DFT results

Formula	Symmetry	Method	Remark	Formation energy [eV/atom]	expt.
Sc2AlN3	C2/m	LDA	-	-2.0	-
Sn4S2SeTe	Pm, no. 6	LDA	-	-0.4	-
CsCl-type cobalt monosilicide	-	WC	doubtful: it includes the strain energy of another functional's geometry	-0.5	CoSi (P213): formation enthalpy = -100.42 kJ/mol
WTi3O8	C2/m, no. 12	LDA	doubtful	-3.3	-
CaMgCuS3	P-62c, no. 190	PET-MAD-S 1.6 (machine-learned potential)	-	-1.2	-
ZrWN2	Pmm2, no. 25	PET-OMat-S (machine-learned potential)	-	-0.9	-
Mg2Cd3S4Se	Imm2, no. 44	PBEsol	-	-0.9	-
BaSrNb2O6	P4/mmm, no. 123	SevenNet-l3i5 (machine-learned potential)	-	-2.8	-
GeBiSb3Te7	P3m1, no. 156	r2SCAN	doubtful: it includes the strain energy of another functional's geometry	-0.1	-
InGa3Al2Sb6	P3m1	revPBE+D3(BJ)	-	0.0	-
ordered Zr0.5Ti0.5Se2	P21/m, no. 11	LDA	-	-1.2	-
Ba3Nb2SnO9	Cmmm, no. 65	r2SCAN	doubtful: it includes the strain energy of another functional's geometry	-2.9	-
PbTi2NbO6	P4/mmm, no. 123	MACE-MPA-0 (machine-learned potential)	-	-2.2	-
Sn2GeP4	P21/m, no. 11	PBEsol	-	0.3	-
WSeO6	Pmm2, no. 25	r2SCAN	doubtful: it includes the strain energy of another functional's geometry	-1.1	-
Pd2Pt2GeSi	P-6m2, no. 187	PET-OMat-S (machine-learned potential)	-	-0.4	-